Calculated properties

solid Ga2(OSiMe3)2Cl4, hypothetical P21/c molecular crystal with 2 formula units in the primitive cell, packing taken from the Al analog by r2SCAN+rVV10//rev-vdW-DF2 (remark: the same calculation in rev-vdW-DF2 missed its lab check on differences between like compounds; melting and decomposition are ignored) → base-10 logarithm of the vapor pressure in Pa at 25 °C -0.4, base-10 logarithm of the vapor pressure in Pa at 75 °C 2.2, base-10 logarithm of the vapor pressure in Pa at 125 °C 4.0, temperature at which the vapour pressure of the solid reaches 1 Torr 348 K
solid phase of Be(BH4)2, polymeric chains, space group I41cd, 8 formula units in the primitive cell by r2SCAN+rVV10//rev-vdW-DF2 (remark: the same calculation in rev-vdW-DF2 missed its lab check on differences between like compounds; melting and decomposition are ignored) → base-10 logarithm of the vapor pressure in Pa at -25 °C -0.5, base-10 logarithm of the vapor pressure in Pa at 25 °C 2.1, base-10 logarithm of the vapor pressure in Pa at 75 °C 4.0, temperature at which the vapour pressure of the solid reaches 1 Torr 298 K
solid C12H28O4Si (SMILES CC(C)O[Si](OC(C)C)(OC(C)C)OC(C)C), molecular crystal, space group I41/a, 2 formula units per primitive cell by rev-vdW-DF2 (remark: this method missed its lab check on differences between like compounds; melting and decomposition are ignored; this functional's sublimation energies depend on the pseudopotentials) → base-10 logarithm of the vapor pressure in Pa at 0 °C -0.8, base-10 logarithm of the vapor pressure in Pa at 25 °C 0.9, base-10 logarithm of the vapor pressure in Pa at 50 °C 2.3, base-10 logarithm of the vapor pressure in Pa at 100 °C 4.5, temperature at which the vapour pressure of the solid reaches 1 Torr 320 K
solid V(NMe2)4, molecular crystal in the P-1 structure, primitive cell of 4 formula units by rev-vdW-DF2 (remark: this method missed its lab check on differences between like compounds; melting and decomposition are ignored; this method overstates metal-organics' vapor pressures, on average over tenfold; this functional's sublimation energies depend on the pseudopotentials) → base-10 logarithm of the vapor pressure in Pa at 0 °C 0.1, base-10 logarithm of the vapor pressure in Pa at 25 °C 1.5, base-10 logarithm of the vapor pressure in Pa at 50 °C 2.6, base-10 logarithm of the vapor pressure in Pa at 100 °C 4.4, temperature at which the vapour pressure of the solid reaches 1 Torr 312 K
solid Ga(C2H7N)H3 (C2H7N has SMILES CNC), molecular crystal, space group C2/c, 4 formula units per primitive cell by r2SCAN-D4//rev-vdW-DF2 (remark: the same calculation in rev-vdW-DF2 missed its lab check on differences between like compounds; melting and decomposition are ignored; this method overstates metal-organics' vapor pressures, on average over tenfold) → base-10 logarithm of the vapor pressure in Pa at -25 °C -0.2, base-10 logarithm of the vapor pressure in Pa at 25 °C 2.3, base-10 logarithm of the vapor pressure in Pa at 75 °C 4.0, temperature at which the vapour pressure of the solid reaches 1 Torr 294 K
solid Os(C7H8)(C6H8) (C7H8 has SMILES Cc1ccccc1, C6H8 has SMILES C1=CCCC=C1), hypothetical P-1 molecular crystal with 2 formula units in the primitive cell, packing taken from the Ru analog by rev-vdW-DF2 (remark: this method missed its lab check on differences between like compounds; melting and decomposition are ignored; this method overstates metal-organics' vapor pressures, on average over tenfold; this functional's sublimation energies depend on the pseudopotentials) → base-10 logarithm of the vapor pressure in Pa at 25 °C -0.9, base-10 logarithm of the vapor pressure in Pa at 50 °C 0.5, base-10 logarithm of the vapor pressure in Pa at 100 °C 2.6, base-10 logarithm of the vapor pressure in Pa at 150 °C 4.2, temperature at which the vapour pressure of the solid reaches 1 Torr 361 K
solid Al(C9H11F6N2O)(Me)2 (C9H11F6N2O has SMILES CN(C)CCN=C(C=C([O-])C(F)(F)F)C(F)(F)F), hypothetical molecular solid isotypic with the indium analogue, ordered approximant of a disordered crystal, P21/c, Z(primitive) = 4 by r2SCAN+rVV10//rev-vdW-DF2 (remark: the same calculation in rev-vdW-DF2 missed its lab check on differences between like compounds; melting and decomposition are ignored) → base-10 logarithm of the vapor pressure in Pa at 25 °C -2.9, base-10 logarithm of the vapor pressure in Pa at 75 °C 0.0, base-10 logarithm of the vapor pressure in Pa at 125 °C 2.1, temperature at which the vapour pressure of the solid reaches 1 Torr 399 K
W(C2HF6P)(CO)5 in the solid state (where C2HF6P has the SMILES string FC(F)(F)PC(F)(F)F), molecular crystal in the P-1 structure, primitive cell of 2 formula units by r2SCAN+rVV10//rev-vdW-DF2 (remark: the same calculation in rev-vdW-DF2 missed its lab check on differences between like compounds; melting and decomposition are ignored; a very soft mode may overstate the entropy and pressure) → base-10 logarithm of the vapor pressure in Pa at -50 °C -4.9, base-10 logarithm of the vapor pressure in Pa at 0 °C -0.7, base-10 logarithm of the vapor pressure in Pa at 25 °C 0.9, base-10 logarithm of the vapor pressure in Pa at 50 °C 2.2, temperature at which the vapour pressure of the solid reaches 1 Torr 322 K
solid In(Me)3, molecular crystal, space group R3 by r2SCAN+rVV10//rev-vdW-DF2 (remark: the same calculation in rev-vdW-DF2 missed its lab check on differences between like compounds; melting and decomposition are ignored; a very soft mode may overstate the entropy and pressure) → base-10 logarithm of the vapor pressure in Pa at -75 °C -4.3, base-10 logarithm of the vapor pressure in Pa at -25 °C -0.5, base-10 logarithm of the vapor pressure in Pa at 25 °C 2.0, temperature at which the vapour pressure of the solid reaches 1 Torr 301 K
solid Ga2(OtBu)6, molecular crystal, space group P-1, 1 formula unit per primitive cell, hypothetical packing copied from the In analogue, an ordered model of a disordered crystal by r2SCAN-D4//rev-vdW-DF2 (remark: the same calculation in rev-vdW-DF2 missed its lab check on differences between like compounds; melting and decomposition are ignored; this method overstates metal-organics' vapor pressures, on average over tenfold) → base-10 logarithm of the vapor pressure in Pa at 25 °C -2.7, base-10 logarithm of the vapor pressure in Pa at 125 °C 2.5, base-10 logarithm of the vapor pressure in Pa at 175 °C 4.3, base-10 logarithm of the vapor pressure in Pa at 225 °C 5.6, temperature at which the vapour pressure of the solid reaches 1 Torr 388 K
solid V(acac)2O, molecular crystal in the P-1 structure, primitive cell of 2 formula units by rev-vdW-DF2 (remark: this method missed its lab check on differences between like compounds; melting and decomposition are ignored; this method overstates metal-organics' vapor pressures, on average over tenfold; this functional's sublimation energies depend on the pseudopotentials) → base-10 logarithm of the vapor pressure in Pa at 25 °C -5.8, base-10 logarithm of the vapor pressure in Pa at 125 °C 0.2, base-10 logarithm of the vapor pressure in Pa at 175 °C 2.1, base-10 logarithm of the vapor pressure in Pa at 225 °C 3.7, temperature at which the vapour pressure of the solid reaches 1 Torr 448 K
solid phase of InBr3, layered, space group C2/m, Z = 2 per primitive cell by r2SCAN+rVV10//rev-vdW-DF2 (remark: the same calculation in rev-vdW-DF2 missed its lab check on differences between like compounds; melting and decomposition are ignored; the volume may be wrong, to judge by measurements) → base-10 logarithm of the vapor pressure in Pa at 25 °C -11.0, base-10 logarithm of the vapor pressure in Pa at 200 °C -1.3, base-10 logarithm of the vapor pressure in Pa at 250 °C 0.3, base-10 logarithm of the vapor pressure in Pa at 300 °C 1.7, temperature at which the vapour pressure of the solid reaches 1 Torr 590 K
solid phase of Mn(C5H5)(CO)3, molecular crystal in the P21/c structure, primitive cell of 4 formula units by PBE0-D4//rev-vdW-DF2 (remark: the same calculation in rev-vdW-DF2 missed its lab check on differences between like compounds; melting and decomposition are ignored; this method overstates metal-organics' vapor pressures, on average over tenfold; a very soft mode may overstate the entropy and pressure) → base-10 logarithm of the vapor pressure in Pa at 0 °C 1.8, base-10 logarithm of the vapor pressure in Pa at 25 °C 2.9, base-10 logarithm of the vapor pressure in Pa at 50 °C 3.8, base-10 logarithm of the vapor pressure in Pa at 100 °C 5.3, temperature at which the vapour pressure of the solid reaches 1 Torr 281 K
solid Zn(C8H16NS2)2 (C8H16NS2 has SMILES CCCN(C(=S)[S-])C(C)CC), molecular crystal, space group P21/c, 4 formula units per primitive cell, an ordered model of a disordered crystal by rev-vdW-DF2 (remark: this method missed its lab check on differences between like compounds; melting and decomposition are ignored; this method overstates metal-organics' vapor pressures, on average over tenfold; this functional's sublimation energies depend on the pseudopotentials) → base-10 logarithm of the vapor pressure in Pa at 25 °C -10.0, base-10 logarithm of the vapor pressure in Pa at 175 °C 0.2, base-10 logarithm of the vapor pressure in Pa at 225 °C 2.2, base-10 logarithm of the vapor pressure in Pa at 275 °C 3.8, temperature at which the vapour pressure of the solid reaches 1 Torr 496 K
solid C4H11ClSi (SMILES C[Si](C)(C)CCl), molecular crystal, space group Pna21, 4 formula units per primitive cell by PBE0-D4//rev-vdW-DF2 (remark: the same calculation in rev-vdW-DF2 missed its lab check on differences between like compounds; melting and decomposition are ignored) → base-10 logarithm of the vapor pressure in Pa at -75 °C 1.1, base-10 logarithm of the vapor pressure in Pa at -25 °C 3.9, base-10 logarithm of the vapor pressure in Pa at 25 °C 5.6, temperature at which the vapour pressure of the solid reaches 1 Torr 214 K
solid Cu(S2CNMe2)2, molecular crystal, space group C2/c, 4 formula units per primitive cell by r2SCAN+rVV10//rev-vdW-DF2 (remark: the same calculation in rev-vdW-DF2 missed its lab check on differences between like compounds; melting and decomposition are ignored; a very soft mode may overstate the entropy and pressure) → base-10 logarithm of the vapor pressure in Pa at 25 °C -9.1, base-10 logarithm of the vapor pressure in Pa at 175 °C -0.1, base-10 logarithm of the vapor pressure in Pa at 225 °C 1.7, base-10 logarithm of the vapor pressure in Pa at 275 °C 3.1, temperature at which the vapour pressure of the solid reaches 1 Torr 512 K